Computed values

Task: estimate the RPBE result for Pt diffusion along the coincidence interface of Cu(111) with bcc Ta(110) (coincidence lattice with 14:10 surface cells, θ = 10.2°, ε(Ta) = 3.1%, -2.7%) (remark: the same calculation in r2SCAN missed its lab check; an idealized interface; may depend on the cell's width).
Answer: migration barrier of the pair of substitutional Pt and a vacancy on Cu sites (along [-101]) 1.00 eV and migration barrier of the pair of substitutional Pt and a vacancy on Cu sites (along [1-21]) 1.00 eV

Task: estimate the RPBE//r²SCAN+rVV10 result for the reaction Ca* + 2 CH3OH(g) → Ca vacancy holding 2 H + Ca(OCH3)2(g) at a top Ca atom (originally bonded to 5 O) on CaO (100) surface, no adsorbates (surface unit cell of 1.37 nm²) (remark: r2SCAN+rVV10 missed its lab check on which materials etch).
Answer: overall reaction energy per atom removed 1.43 eV

Q: What does RPBE//rev-vdW-DF2 give for the reaction Co(acac)2* → Co(acac)* + acac* on Si-terminated CoSi2(111) precovered with 4.7 I per nm² (1.49 nm² cell, acac: acetylacetonate) (remark: getting through the layer probably has a higher barrier)?
A: The energy of the transition state relative to the gas-phase reactant is 1.94 eV.

Q: What does r²SCAN molecular dynamics give for the recoil ejection of I from the surface of Si(111) with an on-top H monolayer (one per top Si) in which I replaces H at an areal density of 0.9 nm⁻² (T = 0 K, cell area A = 1.15 nm², outward recoil ⊥ surface, outermost I bound to 1 surface Si) (remark: this method missed its lab check on differences between elements' cohesive energies; from the kinematics of one elastic head-on hit from behind, so not a sputtering threshold)?
A: The minimum He ion energy to give the threshold recoil is 34.5 eV, the minimum Ne ion energy to give the threshold recoil is 8.64 eV, the minimum Ar ion energy to give the threshold recoil is 5.62 eV, the minimum Kr ion energy to give the threshold recoil is 4.27 eV, the minimum Xe ion energy to give the threshold recoil is 4.09 eV and the minimum electron energy to give the threshold recoil is 198 keV.

Task: estimate the HSE06 (partly with r²SCAN force constants) + T-matrix result for a vacancy on N's site in beta-Si3N4 [P63/m] (6h N site, charge +1) (remark: not checked against measurements; the defect's scattering is probably a little low; a charged defect's resonance can depend on the cell's size; this method makes the pure crystal's conductivity far too high; a lower structure may have been missed; this charge state may not be the stable one).
Answer: lowest resonant phonon-scattering frequency (sharp or broad, from the scattering phase shifts) 3.2 THz

Q: What does PBEsol on HSE06 geometries give for Co on B's site in BN [F-43m] (charge -1, spin 3/2, about Td symmetry, nucleus: N with 4 B at 1.56 to 1.58 Å, 3.0 Å from the atom with the most spin, mean of 12 alike)?
A: The isotropic ¹⁴N hyperfine coupling a is 0.56 MHz, the axial ¹⁴N hyperfine coupling b (A∥ = a + 2b) is 0.18 MHz, the quadrupole coupling eQVzz/h of ¹⁴N is -0.20 MHz and the net spin on the atom (in its Voronoi cell) is 0.007 electrons.

Q: What does r²SCAN ΔSCF on r²SCAN+rVV10 geometries give for a C atom (bonded to 3 H and B; C-B 1.62 Å) of intact adsorbed BMe3 on clean α-Al2O3(0001) surface (surface coverage 0.73 nm⁻²) (remark: its lab check passed, but had no case like this)?
A: The core-level C 1s binding energy (from the vacuum level of the adsorbate-free surface, calibrated to one measured line) is 288.50 eV.

Q: What does RPBE ΔSCF on r²SCAN+rVV10 geometries give for a surface Ru atom (bonded to O and 9 Ru, and to Br of the adsorbate; 1.1 Å below the adsorbate-free surface's top heavy atom; one of 2 alike) beside intact adsorbed TiBr4 on Ru(0001), with a quarter layer of O in hcp hollows (2×2) (coverage 0.99 per nm²) (remark: its lab check passed, but had no case like this; partly dissociated, with a bond stretched by over 18%; at best metastable, as a reacted form is lower; a bond of the surface opens)?
A: The core-level Ru 3d5/2 binding energy (from the Fermi level, calibrated to one measured line) is 280.09 eV and the core-level Ru 3d5/2 binding-energy shift (relative to the substrate's own line) is 0.10 eV.